Calculated properties

adsorbed SiH₂I on the Si-terminated (011) facet of PtSi (axes chosen so that b < a < c) / RPBE//rev-vdW-DF2 (remark: the same calculation in rev-vdW-DF2 missed its lab check) / ΔE_form with SiH₄, HI and H₂ gases as the energy reference: -1.23 eV
a-InGaZnO (In:Ga:Zn = 4:1:1) with one O atom replaced by N, site: O, original bonds: In 2.05/2.18/2.26/2.46 Å, Fermi level: CBM, reference states: ½N₂ and ½O₂ / HSE06 (relaxed in HSE06) (remark: a learned potential made the glass; not checked against measurements, and a related check on crystals missed; one site in one model) / ΔE_f (charge +1): 5.20 eV / ΔE_f (charge 0): 4.66 eV / ΔE_f (charge -1): 4.43 eV
O₂ as a molecular interstitial in an amorphous oxide with cation composition In:Zn = 1:1, site: beside a void, form at q = 0: triplet O₂, metal bonds: none on either O, E_C − E_F = 0 eV, reference: O₂(g) / HSE06 (relaxed in HSE06) (remark: a learned potential made the glass; not checked against measurements, and a related check on crystals missed; without dispersion; one site in one model) / ΔE_f (charge 0): 2.61 eV / ΔE_f (charge -2): 0.48 eV
O vacancy near the amorphous HfO₂/amorphous In₃GaZn₂O₈ interface, interface 2, depth 3.4 Å into a-HfO₂, first shell of 4 Hf, Fermi energy at the a-In₃GaZn₂O₈ VBM, molecular O₂ as reference / HISS (remark: one site in one model; a lower structure may be missing; not checked against measurements) / ΔE_f, charge state +2: -2.34 eV
SiHC(CH₃)(NCH₃)₂ on Co(0001) / optB88-vdW//rev-vdW-DF2 (remark: the same calculation in rev-vdW-DF2 missed its lab check; some starts fell apart, so it may be short-lived) / E_form using CH₄, NH₃, SiH₄ and H₂ gases as references: 3.84 eV
interstitial H near the interface of Hf0.5Zr0.5O2/SiO2 on Si(001), 1.4 Å into the amorphous Hf0.5Zr0.5O2 from interface 3, the second interface of SiO2 with Hf0.5Zr0.5O2, bonded to 1 O at charge +1, bonded to 1 Hf + 1 Zr at charge -1, Fermi level at the VBM of Si, against H2 molecules / HSE06 (remark: one site in one model; not checked against measurements) / ΔE_f, charge state +1: -0.33 eV
CH₂CCH/MoSi₂(101̄1) (hexagonal phase, Si termination) / optB88-vdW//rev-vdW-DF2 (remark: the same calculation in rev-vdW-DF2 missed its lab check) / formation energy referenced to gas-phase CH₄ and H₂: 2.61 eV
CH₃C(CH₃)CH₃ on N/Ti-terminated TiN(100) / RPBE//rev-vdW-DF2 (remark: the same calculation in rev-vdW-DF2 missed its lab check) / formation energy referenced to gas-phase CH₄ and H₂: 3.71 eV
substitutional N on the O site in amorphous In-Zn-O (In:Zn = 1:2), O site with Zn–O = 1.88 Å and In–O = 2.03, 2.05 Å before defect formation, E_F = E_CBM, chemical potentials from ½N₂ and ½O₂ / r2SCAN (remark: a learned potential made the glass; not checked against measurements, and a related check on crystals missed; a single hole may be bound too weakly; one site in one model) / ΔE_f (charge 0): 4.53 eV
Ta(CO)₂ on the Al-terminated (110) surface of Al₃Ta / optB88-vdW//rev-vdW-DF2 (remark: the same calculation in rev-vdW-DF2 missed its lab check) / formation energy referenced to solid Ta and gas-phase CH₄, H₂O and H₂: 3.33 eV
amorphous gallium zinc oxide (Ga:Zn = 1:1 in atomic ratio) with interstitial oxygen, at a site where it rests at charge 0 as a peroxide ion, with O bonded to Zn at 2.02 Å, Ga at 2.04 Å, Zn at 2.25 Å, and O bonded to Zn at 1.99 Å, Zn at 2.02 Å, Fermi level at the conduction band minimum, against ½O2 / r2SCAN (remark: a learned potential made the glass; not checked against measurements, and a related check on crystals missed; a single hole may be bound too weakly; one site in one model) / ΔE_f (charge -1): -0.31 eV
H at an interstitial site in amorphous In-Ga-Zn oxide (In:Ga:Zn = 2:2:1 at. ratio), mean across 4 OH sites, each with 2 In and 1 Zn next to its O, Fermi level at the bottom of the conduction band, with respect to ½H₂ / HSE06 (remark: a learned potential made the glass; not checked against measurements) / ΔE_f (charge +1): -0.93 eV